* Ag7Cu3 (P4mm), (110) surface, 4.0 Å film: PBEsol surface energy γ 1.3 J m⁻²
* Mg2Cu4Si2S2SbTe5 (P1), middle pair: SevenNet-l3i5+D3(BJ) (machine-learned potential) E(pair) − E(isolated defects) 0.123 eV
* hafnium platinum sulfide (HfPt2S6) (R-3), two-dimensional structure, 3 layers: HSE06+D3 mean nearest-neighbor separation 2.403 Å, vertical height h between the lowest and highest atoms 14.63 Å, mean interlayer distance 5.938 Å
* B2 osmium monosilicide: WC DOS near EF (about ±0.4 eV) 0.159 states/eV per atom
* W2CrS4Se2 (P3m1), Se_W^0 (site 2 of 2), 36-atom cell, from the pure elements: PET-OMat-S (machine-learned potential) (remark: doubtful: it includes the strain energy of another functional's geometry) defect formation energy 6.0 eV
* potassium hafnium oxide (KHfO3) (C2/m): r²SCAN calculated Eg 4.2 eV
* nickel gold carbide (Ni3AuC) (Pm-3m), Ni_Au^0, 35-atom cell, from the pure elements: GAM (remark: doubtful: it includes the strain energy of another functional's geometry) defect formation energy 0.1 eV
* VIrO5 (C2/c), neutral V vacancy, 28-atom cell: r²SCAN DOS near EF (about ±0.4 eV) 0.353 states/eV per atom, DOS spin polarization near EF 24.25 %, net spin magnetic moment per cell 3.028 μ_B, largest local spin magnetic moment μ_spin 0.779 μ_B